Calculated properties

Compound & Space group & Theory & Average volume per atom [A^3/atom] \\
\hline
hexagonal magnesium titanium nitride (Mg₃Ti₄N₂) & P6₃/mmc, hexagonal & r²SCAN & 15 \\
cubic copper tin tantalum oxide (Cu₃Sn₂Ta₂O₁₂) & Pn3̄, cubic & r²SCAN+U & 11 \\
hexagonal tantalum manganese germanide (TaMnGe) & P6̄2m, hexagonal & r²SCAN & 15 \\
monoclinic copper platinum oxide (Cu₆PtO₈) & C2/m, monoclinic & r²SCAN & 12 \\